DFT results

HfO2 (polar orthorhombic Pca2₁) doped with Al on 6.25% of the cation sublattice and charge-balanced by vacancies on 1.56% of O sites, Hf30Al2O63 SQS (one configuration), (111) film strained biaxially by 0%, collective polarization reversal with role reversal of polar and spacer layers | r2SCAN+rVV10 (remark: not checked against measurements) | energy of the reversed state relative to the start, with the dopants left in place: 23.4 meV per formula unit | spontaneous polarization (half the charge switched along c): 43.0 μC/cm² | spontaneous polarization (normal to the film): 25.1 μC/cm²
HfO2 (polar orthorhombic Pca2₁) doped with Co on 3.12% of the cation sublattice and charge-balanced by vacancies on 1.56% of O sites, no applied stress, Hf31CoO63 quasirandom supercell (one configuration), homogeneous reversal via polar-spacer layer interchange | r2SCAN+rVV10 (remark: not checked against measurements) | energy of the reversed state relative to the start, with the dopants left in place: 18.8 meV per formula unit | spontaneous polarization (half the charge switched along c): 51.2 μC/cm²